Q: What does r²SCAN+rVV10 with HSE06 band edges give for substitutional C on the O site (CO) in Bi6WO12 in R-3 (Wyckoff position 18f (0.04, 0.17, 0.88)) (remark: further charges may be stable)?
A: The zero-phonon line for electron capture in charge state -1 is 1.97 eV, the Franck-Condon shift dFC for capture of an electron by a center of charge -1 is 0.80 eV, the mean phonon energy of the q → q − 1 electron-capture transition with q = -1 is 53 meV, the lower-bound estimate of the Huang–Rhys parameter S for electron trapping in charge state -1 is 15.2, the classical electron capture barrier for charge state -1 is 0.43 eV and the photoluminescence peak energy for radiative recombination of a conduction-band electron with the defect in charge state -1 is 1.18 eV.